Calculated properties

Neutral V_Zr in orthorhombic ZrMoO4 (Cmmm) (24-atom host supercell, chemical potentials taken from the elemental phases) was studied in r²SCAN, where its formation energy equals 7.36 eV.
the (111) fluorite-type AuGa2 surface (film thickness 14.0 Å) was studied in GGA-PBEsol, where its DOS near E_F (about ±0.2 eV) equals 0.380 states/eV per atom.